We ran Stillinger-Weber (force field) on ordered Cd0.5Hg0.5S0.75Se0.25 in Pmm2, No. 25 and found that its atomic volume is 25.7 Å^3/atom.